Calculated properties

Task: estimate the B3LYP+SOC result for rhombohedral Mg3Hg4Se7 [R3m] (R3m ordering, 29% unlike pairs).
Answer: calculated smallest direct gap 0.742 eV